cubic SrTiO₃, under +1.5% shear between [001] and [110]
functional: LDA
strain-induced change in total energy: 0.959 meV atom⁻¹
shear stress: 1.778 GPa

AgBC₄N₄ [P-43m], (001)-plane biaxial strain: +0.8%
functional: PET-OMat-S (machine-learned potential)
strain-induced change in total energy: 0.011 meV atom⁻¹
mean in-plane normal stress in the tension-positive convention: 0.052 GPa

MgZnHg2Te4 [I-42m], +3% biaxial strain in the (001) plane, other dimensions held
functional: MACE-MPA-0 (machine-learned potential)
strain-induced change in total energy: 14.85 meV atom⁻¹
mean in-plane normal stress in the tension-positive convention: 2.173 GPa

C4H6Cl10Ge4 [P-1], +1% uniaxial strain along [010], other dimensions held
functional: rVV10
strain-induced change in total energy: 0.133 meV atom⁻¹
applied uniaxial stress (σ > 0 for tension): 0.207 GPa

Y2CoNi3Si4 [P-4m2], +0.5% biaxial strain in the (100) plane
functional: PET-OMat-S (machine-learned potential)
strain-induced change in total energy: 0.533 meV atom⁻¹
mean in-plane normal stress in the tension-positive convention: 1.153 GPa

Rb₄TeSSe₄ [Cm], (100)-plane biaxial strain: +0.8%
functional: MACE-MPA-0 (machine-learned potential)
strain-induced change in total energy: 0.292 meV atom⁻¹
mean in-plane normal stress in the tension-positive convention: 0.153 GPa

Sr-Ag-Zn compound SrAg₄Zn [P-6m2], (0001)-plane biaxial strain: +1%
functional: rMS-RPBEl
strain-induced change in total energy: 1.060 meV atom⁻¹
mean in-plane normal stress in the tension-positive convention: 1.060 GPa

double perovskite NaLa₂TaO₆, (001)-plane biaxial strain: -1%
functional: r2SCAN
strain-induced change in total energy: 1.950 meV atom⁻¹
mean in-plane normal stress in the tension-positive convention: -2.127 GPa

In4AlP4Sb [R3m], -1% uniaxial strain along [0001]
functional: MACE-MPA-0 (machine-learned potential)
strain-induced change in total energy: 0.777 meV atom⁻¹
applied uniaxial stress (σ > 0 for tension): -0.931 GPa

Sb₄Te₃ [R-3m], +1.2% uniaxial deformation along [0001]
functional: SCAN+rVV10
strain-induced change in total energy: 0.443 meV atom⁻¹
applied uniaxial stress (σ > 0 for tension): 0.367 GPa

V₅RuGe₂ (vanadium ruthenium germanide) [P-4m2], -1.6% uniaxial deformation along [100]
functional: MACE-MPA-0 (machine-learned potential)
strain-induced change in total energy: 2.577 meV atom⁻¹
applied uniaxial stress (σ > 0 for tension): -3.913 GPa

Cd₃Zn₂Te₅ (cadmium zinc telluride) [Cm], (100)-plane biaxial strain: -1.6%
functional: r2SCAN
strain-induced change in total energy: 4.073 meV atom⁻¹
mean in-plane normal stress in the tension-positive convention: -1.174 GPa

Cr₂C (chromium carbide) [Fddd], (001)-plane biaxial strain: -3%
functional: MACE-MPA-0 (machine-learned potential)
strain-induced change in total energy: 38.82 meV atom⁻¹
mean in-plane normal stress in the tension-positive convention: -25.09 GPa

Al₂TeO₆ [P-31m], (11-20)-plane biaxial strain: +3%
functional: PET-OMAD-S (machine-learned potential)
strain-induced change in total energy: 21.66 meV atom⁻¹
mean in-plane normal stress in the tension-positive convention: 11.45 GPa

RbPbCl₃ (rubidium lead chloride) [R-3], under biaxial strain of +1.6% in the (11-20) plane, other dimensions fixed
functional: PBEsol
strain-induced change in total energy: 1.777 meV atom⁻¹
mean in-plane normal stress in the tension-positive convention: 0.496 GPa

Bi₂SbTe₃ [P-3m1], -4.5% uniaxial deformation along [0001]
functional: vdW-DF3-opt1
remark: doubtful
strain-induced change in total energy: 8.331 meV atom⁻¹